Calculated properties

SrTiPt₂In (No. 119) | r2SCAN | density of states within about 0.2 eV of the Fermi energy: 0.963 states/eV per atom
HfGaSi (Imma) | HSE06 | density of states within about 0.2 eV of the Fermi energy: 0.501 states/eV per atom
Nb₂PtSi₂ (No. 71) | r2SCAN | density of states within about 0.2 eV of the Fermi energy: 0.332 states/eV per atom | ħω_p (directional average): 3.515 eV | directionally averaged resistivity–mean free path product: 19.80 10⁻¹⁶ Ω m²
La₂AgCu (No. 123) | GAM | density of states within about 0.2 eV of the Fermi energy: 1.357 states/eV per atom | ⟨v_F⟩: 2.689 10⁵ m/s
Sc3N2 (P-3m1), +0.5% biaxial strain in the (0001) plane | v2-sregTM | density of states within about 0.2 eV of the Fermi energy: 0.322 states/eV per atom
Zr₂PdN (No. 166), fixed Ti₂PdN cell | r2SCAN+rVV10 | density of states within about 0.2 eV of the Fermi energy: 0.496 states/eV per atom | ⟨v_F⟩: 4.214 10⁵ m/s
CaLa₂Zn (No. 123) | PBEsol+D3(BJ) (remark: doubtful: it relaxed to a cell whose proportions differ from the given one's by over 8%) | density of states within about 0.2 eV of the Fermi energy: 0.903 states/eV per atom | ⟨v_F⟩: 2.622 10⁵ m/s
CdSe (cadmium(II) selenide) (No. 225) | SCAN (remark: doubtful: the average over energy may be far from the value at the Fermi level itself, and can even change the other way) | density of states within about 0.2 eV of the Fermi energy: 0.212 states/eV per atom | ⟨v_F⟩: 3.335 10⁵ m/s
RbRaF₆ (No. 200) | HSE06 | density of states within about 0.2 eV of the Fermi energy: 0.914 states/eV per atom | C11: -30.61 GPa | C12: 58.78 GPa | C44: 13.66 GPa
Zr₄N₃O (No. 65) | HSE06 | density of states within about 0.2 eV of the Fermi energy: 0.297 states/eV per atom
SrRu2Ga3 (P6/mmm), on the lattice of CaRu2Ga3 | OFR2 | density of states within about 0.2 eV of the Fermi energy: 0.808 states/eV per atom
Si₄GeSn₃ (No. 35), +4.5% biaxial strain parallel to (001), zero out-of-plane strain | r2SCAN | density of states within about 0.2 eV of the Fermi energy: 0.025 states/eV per atom | E_strain: 45.09 meV per atom | average in-plane normal stress (+ tensile, − compressive): 5.668 GPa